Simulation summary

Cr₂P₅O₁₆(001) [P2/c], outermost layer O, subsurface O and P, from the bulk band edges / DFT-HSE06 / electron affinity 8.44 eV
SrAu₂O₄ [I4₁/a], hydrogen in an interstitial position (Hᵢ), in equilibrium with the phases into which the crystal would decompose / r2SCAN with HSE06 band edges / formation energy with Fermi level in mid gap 1.46 eV
ZrPdSi(210) [Pnma], outermost layer Si, subsurface Zr / DFT-r2SCAN / tensile surface stress averaged over directions 1.6 N/m
δ-germanium disulfide [I4₁/acd], chromium-for-germanium substitution (CrGe), in the growth that favours it most / r2SCAN+rVV10 with HSE06 band edges / formation energy with Fermi level in mid gap 1.42 eV